{"formula": "InZn3ScO6", "sg": "R3m, no. 160", "case": "under an applied pressure of 2 GPa", "xc": "r²SCAN", "volume change [%]": -1.255}
{"formula": "YAsS2", "sg": "Cm, no. 8", "xc": "PBEsol", "S-wave velocity of the polycrystalline material [km/s]": 2.067, "Debye temperature derived from elastic moduli [K]": 232.0}
{"formula": "chalcopyrite zinc tin arsenide", "case": "(001) biaxial strain, ε = +1%", "xc": "r²SCAN", "lowest zone-center optical phonon frequency (negative if imaginary) [cm^-1]": 66.65}
{"formula": "C11b PdTi2", "case": "(100) biaxial strain, ε = -3%", "xc": "r²SCAN", "remark": "without LO-TO splitting", "highest-frequency Γ mode without LO–TO splitting [cm^-1]": 330}